compound	system	theory	remark	E_B(Hf 4f7/2) (adsorbate-free surface E_vac = 0, calibrated to one experimental line) [eV]
HfO2 (amorphous, 6.7 surface OH per nm²)	surface Hf atom (bonded to 7 O, and to Cl of the adsorbate; 3.6 Å below the adsorbate-free surface's top heavy atom) beside intact adsorbed WCl6, at a coverage of 0.84/nm²	HSE06 ΔSCF on r2SCAN+rVV10 geometries	its lab check passed, but had no case like this; one small patch, and a learned potential made the glass; its calibration, in a metal, may not carry over; at best metastable, as a reacted form is lower; a bond of the surface opens; less sure for a transition metal in a compound	20.96
adsorbate-free β-Si3N4(0001)	Hf atom (bonded to 4 N, and to 3 N of the surface) of intact adsorbed Hf(NEtMe)4, at a coverage of 0.67/nm²	r2SCAN ΔSCF on r2SCAN+rVV10 geometries	its lab check passed, but had no case like this; the surface is metastable, as it has a lower form; partly dissociated, with a bond stretched by over 18%; its calibration, in a metal, may not carry over; less sure, as electrons probably drifted into a level that the hole pulls down; less sure for a transition metal in a compound	22.12
hydroxylated anatase TiO2(001) slab with 4.7 terminally bound OH per nm² of surface	Hf atom (bonded to 4 F, and to 3 O of the surface) of intact adsorbed HfF4, at a coverage of 0.78/nm²	HSE06 ΔSCF on r2SCAN+rVV10 geometries	its lab check passed, but had no case like this; the real surface's full reconstruction is left out; its calibration, in a metal, may not carry over; less sure for a transition metal in a compound	22.91